Calculated properties

diamond cubic Si, Nb in an interstitial position (Nb_{i}), 0 charge state, S = 1/2, near-C3v symmetry / DFT-HSE06 (remark: sensitive to the k-mesh) / N↑ − N↓ summed over all Nb atoms: 0.42 electrons / N↑ − N↓ summed over all Si atoms: 0.58 electrons
low quartz (SiO2), substitutional Nb on the Si site (Nb_{Si}), charge state -1, total spin 1, approximate point group C2 / r²SCAN on HSE06 geometries / N↑ − N↓ summed over all Nb atoms: 1.52 electrons / N↑ − N↓ summed over all O atoms: 0.45 electrons / N↑ − N↓ summed over all Si atoms: 0.03 electrons